Computed values

Formula	Symmetry	Case	Theory	Remark	Result
HfZrCN	P3m1, No. 156	-	DFT-PBEsol	-	volume 12 Å³ per atom
CdMgCl4	C2/m	sheet, 1 layer	PBE+D3(BJ)	-	mean distance to the nearest neighbour 2.546 Å; height between the outermost atoms 2.882 Å; lattice constant a 3.728 Å; lattice constant b 6.504 Å
cubic PdSe2	-	neutral vacant Pd site, 24-atom cell, Pd-rich	DFT-PBE	-	formation energy 0.8 eV
ordered Mo0.75W0.25SSe	R3m, No. 160	2D slab, 2 layers	DFT-HSE06	doubtful	ionization potential 4.9 eV
(11-20)-oriented ordered Mg0.5Zn0.5O surface	P3m1, No. 156	9.8 Å film	PET-OMat-S (machine-learned potential)	-	surface energy 1.1 J/m²
Ta2Hf2CN3	P-6m2	Zr substituting for Hf, 1 in 8	DFT-r2SCAN	-	density of states within about 0.4 eV of the Fermi level 0.297 states/eV per atom
(11-20)-oriented ordered Ca0.5Sr0.5F2 surface	R-3m, No. 166	5.9 Å film	HSE06@PBE	-	computed smallest direct gap 7.290 eV
Ta3NbC3Si	Immm	neutral C vacancy (next to 2 Nb and 4 Ta), 32-atom cell	DFT-r2SCAN	-	density of states within about 0.4 eV of the Fermi level 0.430 states/eV per atom
GaAlNP	P3m1, No. 156	neutral vacant P site, 36-atom cell	DFT-PBEsol	doubtful	net spin moment of the cell 0.105 μB; largest spin moment on one atom 0.016 μB
Si3SnGe2	Cm, No. 8	-	GFN1-xTB (tight binding)	-	volume 24 Å³ per atom
InGa2PAs2	P3m1, No. 156	-	DFT-PBE	-	volume 25 Å³ per atom
rock-salt ZrC	Fm-3m, No. 225	Ta-for-Zr substitution, 12.5% Ta	DFT-PBEsol	-	density of states within about 0.4 eV of the Fermi level 0.182 states/eV per atom